Computed values

formula; symmetry; system; method; remark; surface energy [J/m^2]
orthorhombic Al5NiCo2Ru2 (010); Amm2; 4.1 Å film; MACE-MPA-0 (machine-learned potential); -; 2.15
cubic GaZnIrTi (110); F-43m; 12.9 Å film; r²SCAN; -; 1.63
monoclinic FeSrN2 (001); P21/c; 12.3 Å film; r2SCAN+rVV10; doubtful: it includes the strain energy of another functional's geometry; 1.19
Fe3PdNi6; P21/m; (100) surface, 12.6 Å film; EAM (force field); -; 1.84